Calculated properties

Calculations on SrNi4In2 (space group I4/mcm) with BEEF-vdW (remark: doubtful: it includes the strain energy of another functional's geometry) yield an E_form of -0.17 eV per atom.

With r2SCAN+rVV10, we obtain for the neutral Ni vacancy (site 1 of 3) in CuNi₄Y₂As₃ (space group P4̄m2, no. 115) (30-atom host supercell) a density of states within about 0.4 eV of the Fermi energy of 0.515 states/eV per atom.

With r2SCAN, we obtain for a neutral native Cr interstitial in CrSrLiF₆ (space group P312, no. 149) (27-atom supercell, referenced to the pure elements) an E_form of 2.27 eV.

Calculations on the (311) surface of L12 NbRu3 (space group Pm-3m) (3.5 Å film) with PBEsol yield a work function of 4.28 eV.

With r2SCAN, we obtain for GaInNiFe₄ (space group Cm, no. 8) an average volume per atom of 13.1 Å^3/atom.

Calculations on a neutral Al-on-As antisite (site 1 of 6) in In2Al5As6Sb (space group Cm) (42-atom cell) with HSE06 (remark: doubtful: the moment doesn't fit the electron count, so bands are partly filled on this k-mesh) yield a theoretical largest spacing between adjacent energy levels near the Fermi level of 0.244 eV, a theoretical HOMO-LUMO energy gap ΔEHL of 0.000 eV, a net spin magnetisation per cell of 1 μB and a maximum spin magnetic moment on a single atom of 0.244 μB.

With PBEsol, we obtain for a neutral Ni vacancy (site 4 of 5) in Ni5Cu7 (space group Pmm2) (48-atom cell, Ni-rich) an E_form of 1.66 eV.

With MACE-MPA-0 (machine-learned potential), we obtain for the neutral Cd vacancy (site 2 of 4) in Hg₂Cd₄Se₅Te (space group Cm, no. 8) (36-atom supercell, referenced to the pure elements) an E_form of 1.94 eV.

With PBEsol, we obtain for Rh substituting for Fe in LiLa2FeO6 (space group R-3) (1 in 4) (remark: not the ground state) a substitution energy of 2.44 eV.

Calculations on a (101) slab of CaBaAsF (thickness ≈ 8 Å, indices referred to the ordered cell, Zn substituted for the outermost Ca) with sX-LDA yield a theoretical lowest direct band-gap energy E_dir of 1.453 eV.

With LDA, we obtain for U2Ir2Sn (space group P4/mbm) a net magnetic moment μ of 0.33 μB per atom.

With PBEsol, we obtain for the (10-11) surface of Ba2Pt2Al (space group R-3m) (15.0 Å film) (remark: doubtful: the cells may differ in a second way, such as a distortion that only some of them made, so their differences needn't come from the stated change) a density of states within about 0.2 eV of the Fermi energy of 0.656 states/eV per atom.

With r2SCAN, we obtain for Zn substituting for Cu in NaCuMnSe2 (space group Cm) (1 in 6) an a-axis lattice constant of 7.105 angstrom, a cell length b of 4.102 angstrom, a c of 7.156 angstrom, an avg. dopant–NN distance (7 neighbors) of 2.758 angstrom and a change in average atomic volume of 0.448 %.

Calculations on Au substituting for Ga in chalcopyrite GaCuS₂ (25% Au doping) with LDA yield a theoretical largest spacing between adjacent energy levels near the Fermi level of 0.733 eV and a theoretical HOMO-LUMO energy gap ΔEHL of 0.000 eV. As measured, undoped GaCuS2 (I-42d) has a band gap of 2.4 eV.

Calculations on Zr4O (space group R-3) with LDA yield a density of states within about 0.4 eV of the Fermi energy of 0.721 states/eV per atom.

With HSE06, we obtain for Li substituting for Nb in A15 SnNb₃ (substitution level 1/24) a density of states within about 0.4 eV of the Fermi energy of 0.734 states/eV per atom.

With PET-OMat-S (machine-learned potential), we obtain for a neutral Ca vacancy (site 1 of 2) in CaZnGe (space group P-6m2) (36-atom cell, from the pure elements) an E_form of 2.68 eV.

With HSE06, we obtain for Hf substituting for Nb (7-fold site) in Nb₃B₄ (space group C2/m, no. 12) (substitution level 1/15) a density of states within about 0.4 eV of the Fermi energy of 0.236 states/eV per atom.

Calculations on the neutral Al vacancy (next to 2 Ag and 10 Cu) in Al₃Cu₇Ag₂ (space group Imm2, no. 44) (36-atom supercell, referenced to the pure elements) with PET-OMat-S (machine-learned potential) yield an E_form of 1.56 eV.

Calculations on Pb substituting for Hf in HfSe (space group I4₁md, no. 109) (substitution level 1/18) with SevenNet-l3i5+D3(BJ) (machine-learned potential) yield a substitution energy of 3.56 eV.

Calculations on the neutral Bi vacancy in Bi₃Au₃Ba (space group P6₃/m, no. 176) (28-atom host supercell) with r2SCAN yield a density of states within about 0.4 eV of the Fermi energy of 0.364 states/eV per atom.

Calculations on NbTaP₂ (space group Pc, no. 7) with MACE-MPA-0 (machine-learned potential) yield a bulk modulus B of 214 GPa.

With HSE06, we obtain for the (101) CuMo surface (space group P4/mmm, no. 123) (8.7 Å thick film) a work function of 4.89 eV.

Calculations on Mg substituting for Ag in AgCaSeCl (space group R3̄m, no. 166) (substitution level 1/8) with HSE06+D3(BJ) yield a theoretical largest spacing between adjacent energy levels near the Fermi level of 2.353 eV and a theoretical HOMO-LUMO energy gap ΔEHL of 0.000 eV.